reaction Ru(chd)(CO)3* + O* → Ru(CO)3* + cyclo[CH(O)CH2CH2CHCHCH]* on Ru(0001), chd: 1,3-cyclohexadiene by rev-vdW-DF2 (remark: this method missed its lab check; only an estimate, as no saddle converged) -> E$_{act}$ vs. separately adsorbed reactants 2.62 eV